According to AM05, a Ru-on-W substitution (RuW) in WAs$_2$ in C2/m, no. 12 (1 in every 12 substituted) has a density of states within about 0.4 eV of the Fermi level of 0.393 states/eV per atom.

According to hybrid DFT (HSE06), a Li-on-Cu substitution (LiCu) (site 1 of 2) in ordered Cu$_3$In$_{0.5}$Ga$_{0.5}$ in P-6m2, no. 187 (1 in every 36 substituted) has a density of states within about 0.4 eV of the Fermi level of 0.238 states/eV per atom.

According to r2SCAN+D3(BJ)-ATM, an Al-on-Si substitution (AlSi) (12-fold site) in Ti$_{10}$Si$_7$ in P-31m, no. 162 (1 in every 14 substituted) has a density of states within about 0.4 eV of the Fermi level of 0.704 states/eV per atom.

At the r2SCAN+SOC level, a neutral W antisite on the Nb site (WNb) (site 4 of 6) in Nb$_{14}$WRh in Cmmm, no. 65 (supercell size: 32 atoms) shows a density of states within about 0.4 eV of the Fermi level of 1.009 states/eV per atom.

At the hybrid DFT (HSE06) level, SnGe$_5$ in C222$_1$, no. 20 shows a density of states within about 0.4 eV of the Fermi level of 0.016 states/eV per atom.

According to WC, La2Cu3MnGe4 in P-4m2 has a density of states within about 0.4 eV of the Fermi level of 0.399 states/eV per atom, a spin polarisation near the Fermi level of -5.94 % and a largest spin moment on one atom of 3.798 μB.

According to BEEF-vdW, Nb substituting for Ta (15-fold site) in Ta7Ni6 in R-3m (1 in 28) has a density of states within about 0.4 eV of the Fermi level of 0.960 states/eV per atom.

According to TPSS, WZnAl$_2$ in I4/mmm, no. 139 has a density of states within about 0.4 eV of the Fermi level of 0.099 states/eV per atom.